Simulation summary

MACE-MPA-0 (machine-learned potential) gives tetragonal CaPdAlSi2 (I-4m2) a lowest Γ-point phonon frequency excluding acoustic modes (imaginary reported as negative) of 68.50 1/cm.